ZrCuAl in P-62m | DFT-PBEsol | volume 16.2 Å^3/atom
Ca2LuWO6 in C2/m | DFT-PBEsol | DOS within ~0.2 eV of E_F 0.430 states/eV per atom
ordered Ge0.5Si3.5C in R3m | DFT-PBEsol | volume 16.2 Å^3/atom
face-centered cubic Rn | DFT (LDA) | electron band mass 0.36 m0
V12SnAs3 in Fm-3 | PBEsol+DMFT | highest long-lived on-site d-electron moment in the paramagnetic (PM) phase 0.191 μB | highest instantaneous on-site magnetic moment of the d electrons 1.878 μB | quasiparticle mass enhancement 1/Z 1.292
LiLa2AuO2S2 in P-4m2 | hybrid DFT (HSE06) | calculated band gap 2.44 eV
V5Pd in P4/mmm | DFT (r2SCAN) | E_form -0.10 eV/atom
CsRbNiBr5 in Imm2, on the lattice of CsRbNiCl5 | hybrid DFT (HSE06) | nearest-neighbor distance averaged over all atoms 2.674 Å | average Br-site bond length (first coordination sphere) 2.378 Å